{"formula": "AgAl3Bi2Se2", "sg": "P-4m2", "xc": "WC", "remark": "doubtful: it includes the strain energy of another functional's geometry", "ΔEf [eV/atom]": -0.2}